DFT results

## Ca2PtAu (space group P4/mmm)
PBEsol results
remark: without LO-TO splitting
maximum zone-center phonon frequency (no LO-TO splitting): 246 cm⁻¹

## monoclinic CaBi$_2$O$_4$ (space group C2/m)
r2SCAN results
calculated energy band gap: 2.24 eV

## Ba4BiTeO (space group Cmcm)
r2SCAN results
DOS near E$_F$ (about ±0.4 eV): 0.674 states/eV per atom

## tetragonal Cs$_2$WClBr$_5$ (space group I4mm), substitutional Rb on the Cs site, 1 of 8 replaced
PBEsol results
DOS near E$_F$ (about ±0.4 eV): 0.810 states/eV per atom

## cubic VPd$_3$(111) slab (space group Pm$\bar{3}$m), 8.9 Å thick
r2SCAN+rVV10 results
γ$_{surf}$: 1.95 J m⁻²

## orthorhombic Pd$_6$CuAl$_2$(001) slab (space group Fmmm), 18.2 Å thick
HSE03 results
remark: doubtful: it includes the strain energy of another functional's geometry
γ$_{surf}$: 1.51 J m⁻²

## orthorhombic ScAuO$_3$ (space group Cmmm), neutral interstitial Li atom, 30 atoms per supercell
BEEF-vdW results
total spin moment m$_s$ of the cell: 0.999 μ_B
maximum spin magnetic moment on a single atom: 0.437 μ_B

## Ti3V3Pt2 (space group R32)
vdW-DF-cx results
E$_{form}$: -0.59 eV atom⁻¹

## monoclinic Ag$_3$Rh$_3$Co$_6$Al$_4$ (space group Cm)
PBEsol results
average distance between Rh and its 13 nearest neighbours: 2.701 Å
average distance between Ag and its 13 nearest neighbours: 2.718 Å

## triclinic SnPbCd$_2$Br$_4$I$_4$ (space group P$\bar{1}$)
r2SCAN+rVV10+SOC results
direction-averaged hole mass m$_h$ (harmonic mean): 1.133 m_e

## tetragonal vanadium(IV) oxide(100) slab (space group I4/m), 15.0 Å thick
SOGGA results
work function: 5.54 eV
observed: VO2 (P21/c): work function 4.81 eV

## tetragonal Pt$_2$PdAl (space group P4/mbm), substitutional Hg on the Al site, 1 of 8 replaced
PBEsol results
DOS near E$_F$ (about ±0.4 eV): 0.602 states/eV per atom

## scheelite SrWO4 (space group I41/a), (101) surface, 9.8 Å film
HISS results
EA: 0.77 eV

## hexagonal Ca$_6$NiSb$_2$ (space group P$\bar{6}$2m), substitutional Sn on the Sb site, 1 of 12 replaced
r2SCAN results
substitution energy: 1.21 eV

## tetragonal tantalum monophosphide (space group I4$_1$md), substitutional Mo on the Ta site, 1 of 18 replaced
r2SCAN results
calculated gap between the highest occupied and lowest unoccupied levels: 0.000 eV

## La4CoTe2 (space group I4/mmm), (100) surface, 4.8 Å film
r2SCAN results
calculated energy band gap: 0.00 eV